HSE06 predicts that interstitial hydrogen near the Si₄O₅N₂/Si(001) heterointerface (8.2 Å into the Si from interface 2, bonded to 2 Si at charge +1, bonded to 1 Si at charge -1) (remark: one site in one model) has a total spin magnetisation in charge state +1 of 0.00 Bohr magnetons, a nearest-neighbor distance of the H atom, to Si, charge state +1 of 1.605 angstrom and an intrinsic atomic orbital charge, H atom, q = +1 of -0.13 e.

HSE06 gives a Si vacancy near the SiO₂/Si(110) interface (4.7 Å into Si from interface 1, 4-fold Si-coordinated site) (remark: one site in one model) a total spin magnetisation in charge state -1 of 1 Bohr magnetons, a shortest Si–Si internuclear distance across the vacancy with defect charge q = -1 of 2.70 angstrom and a maximum on-site spin moment from Hirshfeld partitioning, on Si, charge state -1 of 0.25 Bohr magnetons.

HSE06 gives an adatom of Cl on free-standing monolayer SnSe (puckered) (remark: such sites, shapes and spins missed their lab check) a net magnetic moment from spin at q = +1 of 0.0 Bohr magnetons, a nearest-neighbor Cl–Sn distance in charge state +1 of 2.33 angstrom, an elevation of the chlorine atom above the sheet's outer plane of atoms with charge +1 of 1.86 angstrom, a net atomic charge of Cl from Bader analysis, charge state +1 of -0.56 e, a net magnetic moment from spin at q = 0 of 1 Bohr magnetons and a nearest-neighbor Cl–Sn distance in charge state 0 of 2.44 angstrom.

HSE06 gives free-standing ML InSe containing a same-plane V_SeV_Se divacancy (remark: such sites, shapes and spins missed their lab check) a net magnetic moment from spin at q = +2 of 0.0 Bohr magnetons, a net magnetic moment from spin at q = +1 of 1 Bohr magnetons, a net magnetic moment from spin at q = 0 of 0.0 Bohr magnetons, a net magnetic moment from spin at q = -1 of 1 Bohr magnetons and a net magnetic moment from spin at q = -2 of 0.0 Bohr magnetons.

HSE06 predicts that the W monovacancy in 2% biaxially tensile-strained freestanding single-layer 2H-WSe₂ (remark: the spin is unsure; such sites, shapes and spins missed their lab check) has a net magnetic moment from spin at q = +1 of 1 Bohr magnetons, a net magnetic moment from spin at q = -1 of 1 Bohr magnetons and a net magnetic moment from spin at q = -2 of 2 Bohr magnetons.

HSE06 predicts that S on Hf's site in free-standing monolayer 1T-HfS2 (remark: such sites, shapes and spins missed their lab check) has a net magnetic moment from spin at q = +2 of 0.0 Bohr magnetons, a net magnetic moment from spin at q = 0 of 0.0 Bohr magnetons, a net magnetic moment from spin at q = -1 of 1 Bohr magnetons and a net magnetic moment from spin at q = -2 of 0.0 Bohr magnetons.

HSE06 predicts that an O vacancy with 2 neighboring O replaced by 2 N, near the a-HfO₂/a-In₂O₃ interface (at a depth of 2.4 Å in amorphous In₂O₃ from interface 1) (remark: one site in one model) has a total spin magnetisation in charge state +1 of 1 Bohr magnetons and a maximum on-site spin moment from Hirshfeld partitioning, on N, charge state +1 of 0.87 Bohr magnetons.

HSE06 predicts that near-interfacial V_O in an amorphous HfO₂/Al₂O₃ bilayer, both layers amorphous (mixed Al/Hf coordination (1 Al, 2 Hf), 1.7 Å inside a-HfO₂ from interface 2) (remark: one site in one model) has a total spin magnetisation in charge state -1 of 1 Bohr magnetons, a shortest Al–Hf separation across the vacancy, charge state -1 of 2.99 angstrom and a maximum on-site spin moment from Hirshfeld partitioning, on Hf, charge state -1 of 0.48 Bohr magnetons.

HSE06 predicts that an O vacancy near the interface of HfO2/SiO2 on Si(001) (0.1 Å into the amorphous HfO2 from interface 2, the first interface of SiO2 with HfO2, at a site bonded to 2 Hf + 1 Si) (remark: one site in one model; the defect moves or rebonds away from this site) has a total spin magnetisation in charge state +2 of 0.00 Bohr magnetons and a shortest Si–Hf separation across the vacancy, charge state +2 of 3.40 angstrom.

HSE06 predicts that an N dangling bond (backed by three Ga) with O in place of the N near the interface of Al2O3 on GaN(0001) (1.2 Å into the GaN from interface 2, the N face, (000-1), of GaN against Al2O3) (remark: one site in one model) has a total spin magnetisation in charge state 0 of 0.00 Bohr magnetons, a nearest-neighbor distance of the O atom, to Ga, charge state 0 of 1.915 angstrom and an intrinsic atomic orbital charge, O atom, q = 0 of -0.74 e.

HSE06 predicts that an N vacancy near the interface of Si₃N₄ on polar GaN surfaces (3.7 Å from the Ga-face GaN (0001) interface (interface 1) into the amorphous Si₃N₄, bonded to 3 Si) (remark: one site in one model; the defect moves or rebonds away from this site) has a total spin magnetisation in charge state 0 of 1 Bohr magnetons, a shortest Si–Si internuclear distance across the vacancy with defect charge q = 0 of 2.35 angstrom and a maximum on-site spin moment from Hirshfeld partitioning, on Si, charge state 0 of 0.39 Bohr magnetons.

HSE06 predicts that an O vacancy near the interface of SiO₂ on the ±c polar faces of 4H-SiC (amorphous SiO₂ on 4H-SiC(000-1) (C face), interface no. 2, 5.3 Å from the interface into the SiO₂, site with 2 Si nearest neighbours) (remark: one site in one model) has a total spin magnetisation in charge state +1 of 1 Bohr magnetons, a shortest Si–Si internuclear distance across the vacancy with defect charge q = +1 of 5.40 angstrom and a maximum on-site spin moment from Hirshfeld partitioning, on Si, charge state +1 of 0.66 Bohr magnetons.